Calculated properties

metal-to-metal interface of fcc Cu(111) with an interfacial B dose of 7.5 × 10¹⁴ at/cm², bottom-to-top order, close-packed directions parallel, both leads aligned by r²SCAN (remark: an idealized interface) -> mean Bader charge of the interlayer's B atoms -0.24 e, shortest B-Cu distance 2.03 Å